Calculated properties

compound; space group; functional; remark; ΔHf [eV/atom]; lab value
CaScTaAu2; I-4m2; DFT-HSE06; -; -0.1; -
Rb2Hg2TeSe; C2/m; DFT-r2SCAN; -; -0.7; -
Na2Cu2SSe; Amm2; r2SCAN+D3(BJ)-ATM; -; -0.7; -
CdMg4SSe4; I-4m2; PET-OMAD-S (machine-learned potential); -; -1.1; -
SnO2; Pmn21; DFT-r2SCAN; -; -1.7; SnO2 (tetragonal, P42/mnm): formation enthalpy -577.6 kJ/mol (298.15 K)
MgHgZnCdTe4; Cm; DFT-HSE06; -; -0.6; -
CdIn2SiAsP3; Cm; DFT-r2SCAN; -; -0.3; -
ZrAgSn; P63mc; DFT-r2SCAN; -; -0.3; -
Cu3VSe3Te; R3m; DFT-PBEsol; -; -0.4; -
Ir4Cu; I4/m; PET-OMat-S (machine-learned potential); -; 0.1; -
Co2AgAl3; P4/mmm; DFT-HSE06; doubtful: it includes the strain energy of another functional's geometry; -0.3; -
RaInO6I; P312; DFT-PBEsol; -; -1.4; -
AuAlO2; Pna21; r2SCAN+D3(BJ); doubtful: it includes the strain energy of another functional's geometry; -1.9; -
Sn2Pb2S3Se; Pmmm; DFT-r2SCAN; -; -0.5; -
Ba3Sr3O2S4; Cm; BEEF-vdW; -; -2.3; -
CaAg2Sn3; P6/mmm; BLYP; -; 0.0; -
BaTeWO6; P3; DFT-r2SCAN; -; -2.2; -
Ga4P3As; P3m1; PBEsol+D3(BJ); -; -0.3; -
Sr2HgO2Br2; C2/m; MACE-MPA-0 (machine-learned potential); -; -2.1; -
RuCo2Al3; P4/mmm; DFT-r2SCAN; -; -0.6; -
SnMg3SeTe3; Pmm2; DFT-PBEsol; -; -0.7; -
ZnGeN2; I-42d; WC; doubtful: it includes the strain energy of another functional's geometry; -0.3; -
pyrite-type MgTe2; -; rMS-RPBEl; -; -0.6; -
SrLa2Ag; P4mm; DFT-HSE06; doubtful: it includes the strain energy of another functional's geometry; -0.1; -